compound  space group  case  functional  remark  result
SrAu₃In₃  Pmmn, orthorhombic  r2SCAN structure, axes a < b < c  HSE06 + Boltzmann transport with a constant mean free path  the same calculation in r2SCAN missed its lab check  apparent carrier concentration from the magnitude of the mean Hall coefficient at 295 K 3.72 ×10²² cm⁻³; μH/λ at 295 K (mean free path λ in nm) 0.926 cm² V⁻¹ s⁻¹
CaRhIn₄  Pmma, orthorhombic  r2SCAN structure, axes b < c < a  PBEsol + Boltzmann transport with a constant mean free path  the same calculation in r2SCAN missed its lab check  apparent carrier concentration from the magnitude of the mean Hall coefficient at 295 K 0.860 ×10²² cm⁻³; μH/λ at 295 K (mean free path λ in nm) 2.53 cm² V⁻¹ s⁻¹
Ta₅B₆  Cmmm, orthorhombic  r2SCAN structure, axes a < c < b  LAK + Boltzmann transport with a constant mean free path  the same calculation in r2SCAN missed its lab check  apparent carrier concentration from the magnitude of the mean Hall coefficient at 295 K 2.18 ×10²² cm⁻³; μH/λ at 295 K (mean free path λ in nm) 2.22 cm² V⁻¹ s⁻¹
BaZn₅  Cmcm, orthorhombic  r2SCAN structure, axes c < b < a  r2SCAN + spin-orbit coupling + Boltzmann transport with a constant mean free path  the same calculation in r2SCAN missed its lab check  apparent carrier concentration from the magnitude of the mean Hall coefficient at 295 K 1.43 ×10²² cm⁻³; μH/λ at 295 K (mean free path λ in nm) 2.24 cm² V⁻¹ s⁻¹
YRh2Ge2  I4/mmm  r2SCAN structure  PBEsol + Boltzmann transport with a constant mean free path  the same calculation in r2SCAN missed its lab check  apparent carrier concentration from the magnitude of the mean Hall coefficient at 295 K 2.73 ×10²² cm⁻³; μH/λ at 295 K (mean free path λ in nm) 1.45 cm² V⁻¹ s⁻¹
CaCuIn₂  Cmcm, orthorhombic  r2SCAN structure, axes a < c < b  LAK + Boltzmann transport with a constant mean free path  the same calculation in r2SCAN missed its lab check  apparent carrier concentration from the magnitude of the mean Hall coefficient at 295 K 8.29 ×10²² cm⁻³; μH/λ at 295 K (mean free path λ in nm) 0.385 cm² V⁻¹ s⁻¹
Li₅Ni₃N₃  P-62m, hexagonal  r2SCAN structure  LAK + Boltzmann transport with a constant mean free path  the same calculation in r2SCAN missed its lab check; so anisotropic that a polycrystal's value can lie far from the mean; numerically unsure, as it hardly conducts in one direction  apparent carrier concentration from the magnitude of the mean Hall coefficient at 295 K 1.18 ×10²² cm⁻³
YNi4Si  Cmmm  r2SCAN structure, axes c < a < b  r2SCAN + Boltzmann transport with a constant mean free path  this method missed its lab check; the bands' parts of the mean Hall coefficient nearly cancel, so unequal scattering could change even its sign  apparent carrier concentration from the magnitude of the mean Hall coefficient at 295 K 27.7 ×10²² cm⁻³; μH/λ at 295 K (mean free path λ in nm) 0.201 cm² V⁻¹ s⁻¹
CaIr₂Ge₂  I4/mmm, tetragonal  r2SCAN structure  PBEsol + Boltzmann transport with a constant mean free path  the same calculation in r2SCAN missed its lab check  apparent carrier concentration from the magnitude of the mean Hall coefficient at 295 K 13.5 ×10²² cm⁻³; μH/λ at 295 K (mean free path λ in nm) 0.244 cm² V⁻¹ s⁻¹
Ca2Pt2Ge  C2/c  r2SCAN structure, axes b < c < a  HSE06 + Boltzmann transport with a constant mean free path  the same calculation in r2SCAN missed its lab check; the mean Hall coefficient's sign depends on the scattering that is assumed; so anisotropic that a polycrystal's value can lie far from the mean  apparent carrier concentration from the magnitude of the mean Hall coefficient at 295 K 16.4 ×10²² cm⁻³; μH/λ at 295 K (mean free path λ in nm) 0.198 cm² V⁻¹ s⁻¹
Ta₂Be₁₇  R-3m, rhombohedral  r2SCAN structure  r2SCAN + spin-orbit coupling + Boltzmann transport with a constant mean free path  the same calculation in r2SCAN missed its lab check  apparent carrier concentration from the magnitude of the mean Hall coefficient at 295 K 2.20 ×10²² cm⁻³; μH/λ at 295 K (mean free path λ in nm) 1.79 cm² V⁻¹ s⁻¹
BaPdAs₂  Cmcm, orthorhombic  r2SCAN structure, axes c < a < b  r2SCAN + Boltzmann transport with a constant mean free path  this method missed its lab check; may not be converged; so anisotropic that a polycrystal's value can lie far from the mean  apparent carrier concentration from the magnitude of the mean Hall coefficient at 295 K 1.73 ×10²² cm⁻³; μH/λ at 295 K (mean free path λ in nm) 1.53 cm² V⁻¹ s⁻¹
La₇Ni₃  P6₃mc, hexagonal  r2SCAN structure  PBEsol + Boltzmann transport with a constant mean free path  the same calculation in r2SCAN missed its lab check  apparent carrier concentration from the magnitude of the mean Hall coefficient at 295 K 1.76 ×10²² cm⁻³; μH/λ at 295 K (mean free path λ in nm) 1.20 cm² V⁻¹ s⁻¹
LuZn2  Imma  r2SCAN structure, axes a < b < c  PBEsol + Boltzmann transport with a constant mean free path  the same calculation in r2SCAN missed its lab check  apparent carrier concentration from the magnitude of the mean Hall coefficient at 295 K 9.70 ×10²² cm⁻³; μH/λ at 295 K (mean free path λ in nm) 0.499 cm² V⁻¹ s⁻¹
ScGe₂  Cmcm, orthorhombic  r2SCAN structure, axes c < a < b  r2SCAN + spin-orbit coupling + Boltzmann transport with a constant mean free path  the same calculation in r2SCAN missed its lab check; so anisotropic that a polycrystal's value can lie far from the mean  apparent carrier concentration from the magnitude of the mean Hall coefficient at 295 K 3.14 ×10²² cm⁻³; μH/λ at 295 K (mean free path λ in nm) 1.54 cm² V⁻¹ s⁻¹
KAu₅  P6/mmm, hexagonal  r2SCAN structure  PBEsol + Boltzmann transport with a constant mean free path  the same calculation in r2SCAN missed its lab check  apparent carrier concentration from the magnitude of the mean Hall coefficient at 295 K 2.28 ×10²² cm⁻³; μH/λ at 295 K (mean free path λ in nm) 1.56 cm² V⁻¹ s⁻¹